Calculated properties

* clean m-HfO₂(001), surface Hf atom (bonded to 4 O, and to O of the adsorbate; 0.9 Å below the adsorbate-free surface's top heavy atom) beside reacted Si(OEt)4 (split into C6H15O3Si (on Hf and O) and C2H5O (on Hf)), coverage 0.95 per nm²: PBEsol ΔSCF on r2SCAN+rVV10 geometries (remark: its lab check passed, but had no case like this; the surface is metastable, as it has a lower form; its calibration, in a metal, may not carry over; other products may be lower; less sure for a transition metal in a compound) core-level Hf 4f7/2 binding energy (from the vacuum level of the adsorbate-free surface, calibrated to one measured line) 21.97 eV